Computed values

At the r²SCAN level, an O atom (bonded to 2 In and 2 Zn; 3.21 Å from the defect) at interstitial H (charge -1; as H on metal; nearest metals Zn at 1.7 Å, Zn at 1.9 Å, In at 2.3 Å, Zn at 2.5 Å and Zn at 3.1 Å) in amorphous In-Ga-Zn oxide (In:Ga:Zn = 5:1:6) (remark: such values missed their lab check; a learned potential made the glass; usually not the lowest form at this charge; includes a lasting rearrangement of the glass) shows a quadrupole coupling C_Q of ¹⁷O of 1.32 MHz and a field-gradient asymmetry η of 0.81.
According to r2SCAN+rVV10, the band of the Hf-Cl stretch of Cl bonded to Hf (mixed with the Cu-O stretch of O bonded to three Cu and Hf; one mode per cell) at the reacting site after the step HfCl4 → HfCl3* + Cl* on pristine Cu2O(111) (1.2 nm² per periodic cell) (remark: not checked against measurements; another termination may be more stable; the product may have lower forms; less sure, as it couples to atoms that were held) has an infrared intensity (per cell, field normal to the surface) of 51 km/mol.
At the PBE0-D3(BJ)//ωB97X-D3(BJ) level, the bimolecular gas-phase exchange TaH3(CH3O)2 + AlH3 → TaH4(CH3O) + AlH2(CH3O) (remark: not checked against measurements) shows a reaction enthalpy at 298 K of 72.0 kJ/mol.
At the HSE06 on r2SCAN geometries level, an O atom (bonded to 2 In and 1 Ga; 3.83 Å from the defect) at interstitial H (charge +1; as a hydroxyl; nearest metals Ga at 2.4 Å, Ga at 2.5 Å, Ga at 3.2 Å, Ga at 3.2 Å and In at 3.5 Å) in amorphous oxide with a metal composition of In:Ga:Zn = 2:3:1 (remark: such values missed their lab check; a learned potential made the glass; includes a lasting rearrangement of the glass) shows a quadrupole coupling C_Q of ¹⁷O of 4.93 MHz.
At the rev-vdW-DF2 level, the inward-diffusion transition state of H at the stepped Rh(211) surface (end states: most stable surface site and most stable subsurface site down to 2.15 Å, moving atom: the most weakly adsorbed of 7 H per cell (9.9 nm⁻²), others remain adsorbed) (remark: the saddle leads to a state with another adatom moved) shows a largest displacement of a host atom (in the cell, from all its H atoms together) of 0.20 Å and a strain energy of the host lattice (in the cell, from all its H atoms together) of 0.37 eV.
According to r²SCAN, a vacancy of As next to interstitial H in zinc-blende GaAs (F-43m) (net spin 0 μB at charge +2 and 1 μB at charge +1, in a metastable form at charge +1) (remark: one charge is never the lowest (negative U); such barriers missed their lab check, and real ones can be far lower) has a classical capture barrier from the configuration-coordinate curves (electron capture at charge +2) of 0.01 eV, a Marcus capture barrier (electron capture at charge +2) of 0.00 eV, a classical capture barrier from the configuration-coordinate curves (hole capture at charge +1) of 0.00 eV and a Marcus capture barrier (hole capture at charge +1) of 0.00 eV.
At the harmonic transition-state theory on r2SCAN+rVV10//rev-vdW-DF2 level, the ethyl-to-ethylene step CpRu(CO)2Et* → CpRu(CO)2(C2H4)* + H* on Ru(10-15) with a precoverage of 8.9 CO per square nanometre (slab cell with a surface area of 1.69 nm²) (remark: the same calculation in rev-vdW-DF2 missed its lab check on clean surfaces' barriers; may be too fast, as any rise to the separated fragments isn't counted) shows a log10 of the forward rate constant in s⁻¹ (200 °C) of 3.6, a log10 of the forward rate constant in s⁻¹ (300 °C) of 5.1 and a log10 of the forward rate constant in s⁻¹ (400 °C) of 6.3.
At the r²SCAN level, vacancy-mediated Zn diffusion in IrSi (Pnma) (at a Si lattice site with a paired Si vacancy, cell axes ordered b < a < c) (remark: not checked against measurements; activation energies built on it missed their lab check) shows a migration barrier (along [010]) of 1.00 eV, a upper bound on the migration barrier (in all three dimensions) of 1.76 eV and a top of the highest hop in which the guest moves (above the lowest guest-vacancy pair) of 0.57 eV.
At the GGA-PBEsol level, wurtzite-type ZnO with calcium substituted on 25% of the cation sites ((0001) growth plane, +3% biaxial strain, disorder represented by a single quasi-random Zn36Ca12O48 supercell) (remark: not checked against measurements) shows a longitudinal sound speed along c at open circuit of 5.61 km/s.
According to HSE, a N-on-O substitution paired with an In-on-Hf substitution in monoclinic HfO2 (charge +1, spin 1/2, on the O site with 3 Hf at a mean 2.08 Å, about C1 symmetry, nucleus: Hf with 6 O at 2.05 to 2.24 Å and 1 N at 2.25 Å, 2.25 Å from the atom with the most spin) has a net spin on the atom (in its Voronoi cell) of -0.005 electrons, a net p spin on the atom (in its PAW sphere) of -0.001 electrons and a net d spin on the atom (in its PAW sphere) of -0.006 electrons.
According to ωB97X-D3(BJ), the transition state of the gas-phase protolysis Pt(MeCp)(CH3)3 + CH3SH → Pt(CH3S)(CH3)3 + MeCpH (singlet path; MeCpH: 1-methylcyclopentadiene) has a H-C distance (forming bond) of 1.35 Å and a H-C Mayer bond order (forming bond) of 0.47.
According to r2SCAN+rVV10, a T-phase (P4mm) PbTiO3 (001) layer between two grounded Rh (001) contacts (thickness 16 cation planes, TiO2 at the lower interface and PbO at the upper, fcc Rh at the film's in-plane lattice constant, abrupt interfaces, one domain, P↓ pointing away from the top interface) (remark: not checked against measurements) has an out-of-plane strain in the film's middle (relative to the bulk at the same in-plane lattice) of -2.8 % and a mean out-of-plane polar cation-anion offset in the bulk of 0.41 Å.
At the harmonic transition-state theory on optB88-vdW//rev-vdW-DF2 level, H loss from cyclic CH(SiH2)CHCHCHCH* to cyclic CH(SiH)CHCHCHCH* and adsorbed H on Si-terminated Mo5Si3(110) (remark: the same calculation in rev-vdW-DF2 missed its lab check on barriers) shows a log10 of the forward rate constant in s⁻¹ (200 °C) of 7.6, a log10 of the forward rate constant in s⁻¹ (300 °C) of 8.6, a log10 of the forward rate constant in s⁻¹ (400 °C) of 9.2 and a log10 of the backward rate constant in s⁻¹ (300 °C, per site at unit coverages) of 8.0.
According to RPBE//r2SCAN+rVV10, the reaction H(surface) + HCl(g) → Cl(surface) + H2(g) on 4H-SiC(000-1):H (1 ML H on the top C layer) after substitution of 12.2 H nm⁻² by Cl (0.98 nm² slab cell) (remark: r2SCAN+rVV10 missed its lab check on metals; a rebuilt layer, which a real surface needn't reach; on the hexagonally stacked one of this polytype's two terraces) has a mean reaction energy (from zero up to this coverage) of 1.16 eV and a mean reaction energy (from 9.2 per nm² up to this coverage) of 0.69 eV.
According to r²SCAN, P impurity at the fcc Ir Σ9 (114)[1-10] symmetric tilt GB (dopant on Ir site, 0.8 dopant atoms/nm²) (remark: a lower structure may exist) has a shortest P-Ir distance of 2.31 Å, a Bader charge of the P solute of 0.31 e and an expansion normal to the boundary, relative to the clean one of -0.01 Å.
According to HSE06 on r2SCAN geometries, a Zn atom (bonded to 4 O; 3.74 Å from the defect) at an O vacancy holding two H (charge 0; as two H on metals; the missing O was bonded to 2 Ga and 2 Zn; nearest metals Zn at 1.7 Å, Ga at 2.0 Å, Ga at 2.2 Å, Zn at 2.4 Å and Zn at 3.5 Å) in amorphous gallium zinc oxide with an atomic Ga:Zn ratio of 2:1 (remark: such values missed their lab check; a learned potential made the glass; the sign means little, as η is near 1) has a quadrupole coupling C_Q of ⁶⁷Zn of 17.4 MHz.